Simulation summary

We ran HSEsol on a neutral C vacancy in Si5C in P2/m (48-atom cell) and found that its DOS within ~0.4 eV of EF is 0.119 states/eV per atom. We ran SOGGA on the (110) surface plane of Ru5TaSi4 in P4/mmm (6.2 Å thick layer) and found that its DOS within ~0.2 eV of EF is 0.485 states/eV per atom. We ran DFT-LDA on Pb substituting for In (site 2 of 3) in Pt3In2 in P63/mmc (1 in 16) (remark: doubtful: it includes the strain energy of another functional's geometry) and found that its substitutional energy is 0.98 eV. When the (100) surface of FeCo5Zn2 in I4/mmm (7.9 Å film) is calculated with DFT (PBEsol), the mean nearest-neighbor separation is 2.360 Å, the film thickness (nucleus to nucleus) is 6.284 Å and the separation of the closest pair of atoms is 2.294 Å. We ran HSE06 hybrid DFT on the (101) surface plane of GaZnZr4 in P4/mcc (4.1 Å thick layer) and found that its computed bandgap is 0.00 eV. We ran r2SCAN+SOC on Cd at the Al position in AlBa3O5 in I4/mcm (1 out of 8) (remark: doubtful: it includes the strain energy of another functional's geometry) and found that its substitutional energy is 8.07 eV. When GaAlSSe2 in Cc is calculated with DFT (PBEsol), the me* is 0.21 m_0. We ran DFT (PBEsol) on the (10-11) surface plane of hexalithium uranate in R-3m (15.5 Å thick layer) and found that its surface energy γ is 0.47 J/m². We ran r2SCAN meta-GGA on the (110) surface plane of HfCu2Se3 in C2/m (3.7 Å thick layer) and found that its CBM depth below vacuum is 4.32 eV. We ran r2SCAN meta-GGA on Fe substituting for Pt in a sheet of PtS2 (8.33% Fe) and found that its electron work function is 5.91 eV. We ran rVV10 on a sheet of SnTiS3Se in Pm (number of layers: 1) (remark: doubtful) and found that its CBM depth below vacuum is 5.67 eV. When neutral interstitial H in PtHfGe in Pnma (supercell size: 24 atoms) is calculated with HSE06 hybrid DFT, the computed HOMO-LUMO gap is 0.000 eV.